Computed values

PBEsol predicts that SnSi5 (space group Imm2) (-3% biaxial strain in the (001) plane) has a longest Sn–X distance (X = first-shell neighbor) of 2.561 angstrom and a relative change in the (001) interplanar spacing of 2.525 %.